DFT results

Formula & Symmetry & Theory & Volume [Å³ per atom] \\
\hline
zinc metaborate & I$\bar{4}$ & r2SCAN+U & 8 \\